{"compound": "quartz (O2Si)", "space_group": "P3221", "system": "arsenic-fluorine pair (As_Si–F_O), charge 0, C1 symmetry, atom: the defect's F, with 1 Si as neighbours", "method": "r²SCAN", "ωE (stiffest axis, all other atoms clamped) [cm-1]": 732, "middle principal Einstein frequency of the atom with the rest of the lattice held fixed [cm-1]": 241, "Einstein-oscillator wavenumber ν̃_E for one atom vibrating along its axis of smallest force constant in an otherwise rigid lattice [cm-1]": 224}
{"compound": "diamond cubic Si", "space_group": "Fd-3m", "system": "interstitial fluorine atom (F_i), charge -1, Td symmetry, atom: the defect's F, with 10 Si as neighbours", "method": "RPBE at r2SCAN's lattice", "remark": "may depend on the cell's size and k-points", "ωE (stiffest axis, all other atoms clamped) [cm-1]": 186}